{"compound": "GaCu2PtSc4", "space_group": "#166", "method": "GGA-PBEsol", "elastic modulus C33 [GPa]": 193.0, "elastic modulus C44 [GPa]": 42.00, "Poisson's ratio (Hill)": 0.317, "longitudinal sound speed in the polycrystalline material [km/s]": 4.912, "isotropic aggregate V_S [km/s]": 2.543, "Debye temperature from elastic constants [K]": 328.6}
{"compound": "Sn2Ta6As", "space_group": "#189", "method": "GGA-PBEsol", "elastic modulus C33 [GPa]": 269.8, "elastic modulus C44 [GPa]": 71.70, "Poisson's ratio (Hill)": 0.338, "longitudinal sound speed in the polycrystalline material [km/s]": 4.377, "isotropic aggregate V_S [km/s]": 2.167, "Debye temperature from elastic constants [K]": 276.3}
{"compound": "Mn8CrVTa6", "space_group": "#139", "method": "r²SCAN", "elastic modulus C33 [GPa]": 495.5, "elastic modulus C44 [GPa]": 94.65, "Poisson's ratio (Hill)": 0.291, "longitudinal sound speed in the polycrystalline material [km/s]": 5.778, "isotropic aggregate V_S [km/s]": 3.135, "Debye temperature from elastic constants [K]": 438.0}
{"compound": "YCaPTe", "space_group": "#160", "system": "in the unit cell of CaLaPTe", "method": "r²SCAN", "elastic modulus C33 [GPa]": 77.43, "elastic modulus C44 [GPa]": 30.69, "Poisson's ratio (Hill)": 0.180, "longitudinal sound speed in the polycrystalline material [km/s]": 4.540, "isotropic aggregate V_S [km/s]": 2.835, "Debye temperature from elastic constants [K]": 298.8}
{"compound": "NbNiAs", "space_group": "P-62m", "method": "DFT-LDA", "elastic modulus C33 [GPa]": 268.8, "elastic modulus C44 [GPa]": 100.7, "Poisson's ratio (Hill)": 0.339, "longitudinal sound speed in the polycrystalline material [km/s]": 5.921, "isotropic aggregate V_S [km/s]": 2.920, "Debye temperature from elastic constants [K]": 408.8}
{"compound": "LaB2C", "space_group": "#166", "method": "DFT-LDA", "elastic modulus C33 [GPa]": 257.1, "elastic modulus C44 [GPa]": 83.22, "Poisson's ratio (Hill)": 0.221, "longitudinal sound speed in the polycrystalline material [km/s]": 7.149, "isotropic aggregate V_S [km/s]": 4.280, "Debye temperature from elastic constants [K]": 610.4}
{"compound": "TiMo4SSe9", "space_group": "#156", "method": "r2SCAN+rVV10", "elastic modulus C33 [GPa]": 40.88, "elastic modulus C44 [GPa]": 14.47, "Poisson's ratio (Hill)": 0.225}
{"compound": "FeNb8", "space_group": "#139", "method": "r²SCAN", "elastic modulus C33 [GPa]": 283.3, "elastic modulus C44 [GPa]": 33.46, "Poisson's ratio (Hill)": 0.382, "longitudinal sound speed in the polycrystalline material [km/s]": 5.366, "isotropic aggregate V_S [km/s]": 2.349, "Debye temperature from elastic constants [K]": 306.6}
{"compound": "Li2CsI3", "space_group": "#115", "method": "GGA-PBEsol", "elastic modulus C33 [GPa]": 20.40, "elastic modulus C44 [GPa]": 7.90, "Poisson's ratio (Hill)": 0.308, "longitudinal sound speed in the polycrystalline material [km/s]": 2.420, "isotropic aggregate V_S [km/s]": 1.275, "Debye temperature from elastic constants [K]": 128.2}
{"compound": "Mg5CdSe6", "space_group": "#156", "method": "GGA-PBEsol", "elastic modulus C33 [GPa]": 77.50, "elastic modulus C44 [GPa]": 13.08, "Poisson's ratio (Hill)": 0.360, "longitudinal sound speed in the polycrystalline material [km/s]": 4.310, "isotropic aggregate V_S [km/s]": 2.017, "Debye temperature from elastic constants [K]": 226.8}
{"compound": "In3Se2S", "space_group": "P3m1", "system": "at 3 GPa", "method": "r2SCAN+D3(BJ)", "elastic modulus C33 [GPa]": 72.05, "elastic modulus C44 [GPa]": 19.01, "Poisson's ratio (Hill)": 0.304}
{"compound": "Nb2Co5NiAl4", "space_group": "I4/mmm", "method": "GGA-PBEsol", "elastic modulus C33 [GPa]": 311.0, "elastic modulus C44 [GPa]": 134.6, "Poisson's ratio (Hill)": 0.276, "longitudinal sound speed in the polycrystalline material [km/s]": 6.824, "isotropic aggregate V_S [km/s]": 3.797, "Debye temperature from elastic constants [K]": 548.4}
{"compound": "Zr6SiP2", "space_group": "#189", "method": "GGA-PBEsol", "elastic modulus C33 [GPa]": 227.6, "elastic modulus C44 [GPa]": 90.66, "Poisson's ratio (Hill)": 0.271, "longitudinal sound speed in the polycrystalline material [km/s]": 6.269, "isotropic aggregate V_S [km/s]": 3.516, "Debye temperature from elastic constants [K]": 440.5}
{"compound": "Ca3AsClBr2", "space_group": "#123", "method": "DFT-LDA", "elastic modulus C33 [GPa]": 103.2, "elastic modulus C44 [GPa]": 18.20, "Poisson's ratio (Hill)": 0.242, "longitudinal sound speed in the polycrystalline material [km/s]": 4.818, "isotropic aggregate V_S [km/s]": 2.809, "Debye temperature from elastic constants [K]": 310.1}
{"compound": "HfSrTeO6", "space_group": "#149", "method": "r²SCAN", "elastic modulus C33 [GPa]": 99.20, "elastic modulus C44 [GPa]": 40.97, "Poisson's ratio (Hill)": 0.294, "longitudinal sound speed in the polycrystalline material [km/s]": 5.130, "isotropic aggregate V_S [km/s]": 2.769, "Debye temperature from elastic constants [K]": 375.6}
{"compound": "Ta7Pd6", "space_group": "R-3m", "system": "on the lattice of Ta7Ni6", "method": "GGA-PBEsol", "elastic modulus C33 [GPa]": 651.9, "elastic modulus C44 [GPa]": 108.0, "Poisson's ratio (Hill)": 0.337, "longitudinal sound speed in the polycrystalline material [km/s]": 6.040, "isotropic aggregate V_S [km/s]": 2.995, "Debye temperature from elastic constants [K]": 414.7}